DFT results

| formula | system | theory | remark | result |
|---|---|---|---|---|
| WF₆ adsorbed on the clean TiN(100) surface | coverage 0.86 per nm², intact | vdW-DF2 | the same calculation in r2SCAN+rVV10 missed its lab check | adsorption energy E_ads (negative = exothermic) -2.93 eV |
| AlN(10-10), with one NH2 on each top Al and one H on each top N | band of the symmetric N-H stretch of NH2 bonded to Al (one mode per cell) at the reacting site after the step N-H* + Hf(NEtMe)4 → N-Hf(NEtMe)3* + HNEtMe, 0.9 nm² cell | r²SCAN+rVV10 | noisy force constants; the product may have lower forms | ω_harm 3496 1/cm; Morse-estimated fundamental ν01 3338 1/cm; harmonic frequency ω of the deuterated analog (D for H) 2531 1/cm |
| gas-phase dissociative electron attachment e⁻ + Pd(hfac)2 → Pd(hfac)⁻ + hfac | hfac: hexafluoroacetylacetonato | ωB97M-V//ωB97X-D3(BJ) | not checked against measurements | thermodynamic threshold (T = 0 K) 1.53 eV |
| Ge vacancy near the pseudomorphic Si₀.₇₅Ge₀.₂₅/Si(001) interface | 4.9 Å into the Si0.75Ge0.25 from interface 1, at a site bonded to 1 Ge + 3 Si | DFT-r2SCAN | one site in one model; the same calculation in HSE06 missed its lab check | ε(0/-1) − E_VBM, Si₀.₇₅Ge₀.₂₅ 0.29 eV; ε(-1/-2) − E_VBM, Si₀.₇₅Ge₀.₂₅ 0.51 eV |